First-principles data

gaseous RuF5, name: ruthenium pentafluoride | binary-encounter-Bethe (BEB) theory on Hartree-Fock orbitals with an ωB97M-V threshold (remark: not checked against measurements; its ionization threshold is unsure) | electron-impact ionization rate constant (Maxwellian EEDF, Te = 2 eV): 8.1e-18 m³/s | electron-impact ionization rate constant (Maxwellian EEDF, Te = 3 eV): 1.7e-16 m³/s | electron-impact ionization rate constant (Maxwellian EEDF, Te = 5 eV): 2.5e-15 m³/s | electron-impact ionization rate constant (Maxwellian EEDF, Te = 10 eV): 2.5e-14 m³/s
gaseous CF2Br2, name: dibromodifluoromethane | binary-encounter-Bethe (BEB) theory on G0W0 levels//ωB97X-D3(BJ) (remark: not checked against measurements) | electron-impact ionization rate constant (Maxwellian EEDF, Te = 2 eV): 2.1e-16 m³/s | electron-impact ionization rate constant (Maxwellian EEDF, Te = 3 eV): 2e-15 m³/s | electron-impact ionization rate constant (Maxwellian EEDF, Te = 5 eV): 1.4e-14 m³/s | electron-impact ionization rate constant (Maxwellian EEDF, Te = 10 eV): 7.6e-14 m³/s
gaseous LaOCl, name: chlorooxolanthanum | binary-encounter-Bethe (BEB) theory on G0W0 levels//ωB97X-D3(BJ) (remark: not checked against measurements) | electron-impact ionization rate constant (Maxwellian EEDF, Te = 2 eV): 6.2e-16 m³/s | electron-impact ionization rate constant (Maxwellian EEDF, Te = 3 eV): 4.3e-15 m³/s | electron-impact ionization rate constant (Maxwellian EEDF, Te = 5 eV): 2.3e-14 m³/s | electron-impact ionization rate constant (Maxwellian EEDF, Te = 10 eV): 1e-13 m³/s
gaseous LaH2(OH), name: dihydrido(hydroxo)lanthanum | binary-encounter-Bethe (BEB) theory on G0W0 levels//ωB97X-D3(BJ) (remark: not checked against measurements) | electron-impact ionization rate constant (Maxwellian EEDF, Te = 2 eV): 8.4e-16 m³/s | electron-impact ionization rate constant (Maxwellian EEDF, Te = 3 eV): 4.9e-15 m³/s | electron-impact ionization rate constant (Maxwellian EEDF, Te = 5 eV): 2.3e-14 m³/s | electron-impact ionization rate constant (Maxwellian EEDF, Te = 10 eV): 9.1e-14 m³/s